non-crystalline (ZnO)0.601(In2O3)0.231(Ga2O3)0.168; r²SCAN+rVV10 (remark: a learned potential made the glass; this method failed its lab check; its conductivities tend to be low); Allen–Feldman thermal conductivity κAF at T = 600 K 0.871 W/(m·K)
non-crystalline (In2O3)0.515(SnO2)0.348(SiO2)0.136; r²SCAN+rVV10 (remark: a learned potential made the glass); average BEC of In 3.29 e; average BEC of O -2.09 e; average BEC of Si 3.31 e; average BEC of Sn 4.01 e
amorphous Sn62In27Al11 oxide; r²SCAN+rVV10 (remark: a learned potential made the glass); specific heat capacity in the harmonic approximation at 100 K 0.160 J/(g K); specific heat capacity in the harmonic approximation at 150 K 0.239 J/(g K); specific heat capacity in the harmonic approximation at 200 K 0.302 J/(g K); specific heat capacity in the harmonic approximation at 250 K 0.350 J/(g K); specific heat capacity in the harmonic approximation at 300 K 0.385 J/(g K); specific heat capacity in the harmonic approximation at 400 K 0.431 J/(g K)
non-crystalline Si25Se75 (at.%); r²SCAN+rVV10 (remark: a learned potential made the glass; its conductivities tend to be high); k_min(300 K) in the Cahill-Pohl model 0.24 W/(m·K); high-temperature amorphous limit of thermal conductivity (Cahill–Pohl) 0.24 W/(m·K); longitudinal sound speed cL 2.04 km s⁻¹; shear wave velocity 1.10 km s⁻¹
amorphous As48Ga17Se35; r²SCAN+rVV10 (remark: a learned potential made the glass; the alloy has partly unmixed; this method failed its lab check; its conductivities tend to be low); AF thermal conductivity at 300 K 0.177 W/(m·K); thermal diffusivity α at 300 K 0.120 mm²/s
amorphous Co77B12Fe11; DFT (r2SCAN) (remark: a learned potential made the glass); specific heat capacity in the harmonic approximation at 100 K 0.229 J/(g K); specific heat capacity in the harmonic approximation at 150 K 0.319 J/(g K); specific heat capacity in the harmonic approximation at 200 K 0.370 J/(g K); specific heat capacity in the harmonic approximation at 250 K 0.400 J/(g K); specific heat capacity in the harmonic approximation at 300 K 0.419 J/(g K); specific heat capacity in the harmonic approximation at 400 K 0.440 J/(g K)
amorphous Ta69Si23Al8 oxide; r²SCAN+rVV10 (remark: a learned potential made the glass); density ρ 5.995 g/cm^3; elastic modulus 81.393 GPa; average coordination number of the cations 5.005; average distance between bonded atoms 1.868 Å; formation energy -3.008 eV per atom
a-Fe54Co28Hf18; DFT (r2SCAN) (remark: a learned potential made the glass; this method failed its lab check); lattice thermal conductivity at 300 K 0.61 W/(m·K)